- α-Al2O3 (R-3c), Ag on Al's site, charge 0, spin 1, about C3 symmetry, nucleus: Al with 6 O at 1.86 to 1.99 Å, 2.72 Å from the atom with the most spin: PBEsol on HSE06 geometries (remark: the isotropic part lacks core polarization) isotropic ²⁷Al HFCC -4.78 MHz, b(²⁷Al) = (A∥ − A_iso)/2 0.44 MHz
- wurtzite aluminium nitride, germanium–nitrogen defect pair (Ge_{Al}–Nᵢ), charge +1, spin 1/2, about Cs symmetry, nucleus: Al with 4 N at 1.84 to 1.88 Å, 2.54 Å from the atom with the most spin, mean of 2 alike: DD-PBE0 on HSE06 geometries (remark: the isotropic part lacks core polarization) isotropic ²⁷Al HFCC 56.0 MHz, b(²⁷Al) = (A∥ − A_iso)/2 8.45 MHz